Calculated properties

r²SCAN+rVV10 run on amorphous SiO2 with 4.1 OH per nm², reaction O-[C4H12NSi]* + MoOF4 → O-MoOF3* + [C4H12NSi]F at a full inhibitor layer of bis(dimethylamino)dimethylsilane (bound by SiMe2(NMe2)2 + H* → SiC4H12N* + C2H7N; 2.1 per nm²), less one molecule per cell,, 1.45 nm² cell (remark: an unconfirmed saddle; one patch of a glass that a learned potential made; the reference layer relaxed to a lower form; the slab has a lower form) finished: Bader charge of the reacting O atom at the transition state = -1.48 e, Bader charge of the reacting Si atom at the transition state = 3.05 e, Bader charge of the reacting Mo atom at the transition state = 3.01 e, Bader charge of the reacting F atom at the transition state = -0.80 e